DFT results

When RuRh (P-3m1) is calculated with r2SCAN, the volume is 13.6 Å³/atom.
When monoclinic Sc₄AsTe₂Se (P2/m, monoclinic) is calculated with r2SCAN, the field gradient Vzz (As) is 0.33 ×10²¹ V/m², the field gradient's asymmetry (As) is 0.26, the quadrupole coupling size (As) is 2.51 MHz, the highest NQR line (As) is 1.27 MHz, the field gradient Vzz (Se) is -1.51 ×10²¹ V/m² and the field gradient's asymmetry (Se) is 0.46.
When monoclinic CoY₂F₈ (C2/m, monoclinic) is calculated with r²SCAN+U, the formation energy is -3.87 eV/atom.
When monoclinic WCu₂O₅ (C2/m, monoclinic) is calculated with r2SCAN, the mean Bader basin volume (Cu) is 9.9 Å³, the mean Bader basin volume (W) is 11.5 Å³ and the mean Bader basin volume (O) is 14.9 Å³.